[optB88-vdW//r²SCAN+rVV10] amorphous HfO2 film surface with an areal OH density of 6.7/nm², reaction [C5HF6O2]* + HfCl4 → Cl* + [C5HF6O2]HfCl3* at a full inhibitor layer of hexafluoroacetylacetone (enol) (bound by Hhfac + OH* → C5HO2F6* + H2O; 2.5 per nm²), less one molecule per cell,, 1.19 nm² surface unit cell (remark: not checked against measurements; in the adsorbed product the ligand only bridges to the surface; one patch of a glass that a learned potential made; the reference layer relaxed to a lower form): ΔE_rxn (separated reactants → adsorbed products) = -1.23 eV
[rev-vdW-DF2//r²SCAN+rVV10] pristine (100) surface of TiN, reaction [C6H6N]* + SiH3(NSi2H6) → NSi2H6* + [C6H6N]SiH3 at a full inhibitor layer of aniline (bound by aniline → C6H6N* + ½ H2; 4.5 per nm²), 1.78 nm² surface unit cell (remark: not checked against measurements; other bonds change too): ΔE_rxn (separated reactants → adsorbed products) = 2.20 eV, net reaction energy with reactants and products at infinite separation = 0.86 eV
[optB88-vdW//r²SCAN+rVV10] clean Co(0001), reaction Ru(tmm)(CO)3 → C7H5O3Ru* + H* (by C-H scission; Ru(tmm)(CO)3 = tricarbonyl(trimethylenemethane)ruthenium) at a full inhibitor layer of butanal (bound by butanal → C4H7O* + ½ H2; 6.1 per nm²), less one molecule per cell,, 1.47 nm² surface unit cell (remark: not checked against measurements; the inhibitors move aside, over an unknown barrier; the reference layer relaxed to a lower form): ΔE_rxn (separated reactants → adsorbed products) = 1.06 eV
[optB88-vdW//r²SCAN+rVV10] hydroxylated h-La2O3(0001) with 10.0 OH nm⁻², reaction [C4H9S]* + HfCl4 → Cl* + [C4H9S]HfCl3 at a full inhibitor layer of butanethiol (bound by BuSH + OH* → C4H9S* + H2O; 5.8 per nm²), 1.20 nm² surface unit cell (remark: not checked against measurements; other bonds change too; the slab has a lower form; the surface has many forms, and lower ones may exist): ΔE_rxn (separated reactants → adsorbed products) = 1.96 eV, net reaction energy with reactants and products at infinite separation = 0.18 eV